At the r2SCAN meta-GGA level, HgMg$_{3}$S$_{2}$Se$_{2}$ (No. 25) (remark: doubtful) shows a hole eff. mass (directional harmonic avg.) of 0.608 m_e.
At the rev-vdW-DF2 level, NaScAg$_{2}$Cl$_{6}$ (No. 146) (remark: doubtful) shows a hole eff. mass (directional harmonic avg.) of 2.890 m_e.
At the rMGGAC level, CsTl$_{2}$NbSe$_{4}$ (No. 121) shows a hole eff. mass (directional harmonic avg.) of 0.645 m_e.
At the r2SCAN meta-GGA level, RbCdSbBr2Cl4 (No. 5) (remark: doubtful) shows a hole eff. mass (directional harmonic avg.) of 4.319 m_e.
At the r2SCAN meta-GGA level, ordered ZrS$_{0.5}$Se$_{1.5}$ (No. 2) shows a hole eff. mass (directional harmonic avg.) of 0.313 m_e.
At the MS-PBEl level, CsRbHfBr$_{4}$I$_{2}$ (No. 8) (remark: doubtful) shows a hole eff. mass (directional harmonic avg.) of 2.355 m_e.
At the r2SCAN meta-GGA level, ordered In$_{0.2}$Al$_{0.8}$P (No. 160) shows a hole eff. mass (directional harmonic avg.) of 0.390 m_e.
At the r2SCAN+D3(BJ) level, GaBP2 (Cm) shows a hole eff. mass (directional harmonic avg.) of 0.321 m_e, a largest normal-mode wavenumber at the simulation cell's Brillouin-zone center of 746.8 cm-1 and an excess enthalpy over a mechanical mixture of P63mc GaP and P63mc BP of 135.4 meV per atom.
At the GGA-PBEsol level, Al$_{3}$In$_{2}$P$_{4}$Sb (No. 1) shows a hole eff. mass (directional harmonic avg.) of 0.246 m_e, a Voigt–Reuss–Hill shear modulus of 36.39 GPa, a Young's modulus (Voigt–Reuss–Hill average) of 93.28 GPa, a largest normal-mode wavenumber at the simulation cell's Brillouin-zone center of 427.5 cm-1, an excess enthalpy over a mechanical mixture of I$\bar{4}$ In$_{5}$P$_{4}$Sb and I$\bar{4}$ Al$_{5}$P$_{4}$Sb of 3.618 meV per atom and a ν$_{H}$ of 0.282.
At the GGA-PBEsol level, RbIBr2 (P63/mmc) (remark: doubtful) shows a hole eff. mass (directional harmonic avg.) of 1.902 m_e.
At the GGA-PBEsol level, BeCdZnS$_{3}$ (No. 8) shows a hole eff. mass (directional harmonic avg.) of 0.454 m_e, a Voigt–Reuss–Hill shear modulus of 33.72 GPa, a Young's modulus (Voigt–Reuss–Hill average) of 88.23 GPa, a ν$_{H}$ of 0.308 and a polycrystalline longitudinal elastic wave velocity v$_{l}$ of 5.416 km s⁻¹.
At the AM05 level, ordered Al$_{0.8}$Ga$_{0.2}$As (No. 44) shows a hole eff. mass (directional harmonic avg.) of 0.209 m_e.
According to MN15-L, Pb5SSe3Te (I4mm) has a hole eff. mass (directional harmonic avg.) of 0.302 m_e.
According to DFT-LDA, InAlGaP$_{3}$ (No. 9) has a hole eff. mass (directional harmonic avg.) of 0.231 m_e.
At the HSE03 level, BaKAuF6 (C2) (remark: doubtful) shows a hole eff. mass (directional harmonic avg.) of 5.277 m_e.
At the rVV10 level, BaSeI (No. 71) (remark: doubtful) shows a hole eff. mass (directional harmonic avg.) of 1.942 m_e.
At the r2SCAN+rVV10 level, ScGaAl$_{3}$As$_{5}$ (No. 44) shows a hole eff. mass (directional harmonic avg.) of 0.494 m_e.
At the HSE06 hybrid DFT level, Zn2PbO4 (Fd-3m) (remark: doubtful) shows a hole eff. mass (directional harmonic avg.) of 1.813 m_e.
According to SCAN, GaSeI (No. 11) has a hole eff. mass (directional harmonic avg.) of 1.015 m_e.
According to GGA-PBEsol, Ca$_{4}$Ta$_{2}$O$_{9}$ (No. 176) has a hole eff. mass (directional harmonic avg.) of 2.860 m_e, a Voigt–Reuss–Hill shear modulus of 50.56 GPa, a Young's modulus (Voigt–Reuss–Hill average) of 131.0 GPa, an elastic constant C$_{11}$ of 215.0 GPa and an elastic constant C$_{12}$ of 104.2 GPa.
At the GLLB-SC level, MgHfSe3 (R-3) shows a hole eff. mass (directional harmonic avg.) of 0.449 m_e.
At the GGA-PBEsol level, Be$_{3}$ZnCd$_{2}$S$_{4}$Se$_{2}$ (No. 1) shows a hole eff. mass (directional harmonic avg.) of 0.409 m_e, a Voigt–Reuss–Hill shear modulus of 34.44 GPa, a Young's modulus (Voigt–Reuss–Hill average) of 89.70 GPa, a largest normal-mode wavenumber at the simulation cell's Brillouin-zone center of 565.3 cm-1, an excess enthalpy over a mechanical mixture of Cmc21 Be$_{2}$CdS$_{2}$Se and Cmc21 Zn$_{2}$CdS$_{2}$Se of 5.812 meV per atom and a ν$_{H}$ of 0.302.
According to SG4, Be$_{2}$Cd$_{2}$Se$_{3}$Te (No. 6) has a hole eff. mass (directional harmonic avg.) of 0.263 m_e.
At the r2SCAN meta-GGA level, ordered GaP$_{0.8}$Sb$_{0.2}$ (No. 119) shows a hole eff. mass (directional harmonic avg.) of 0.208 m_e.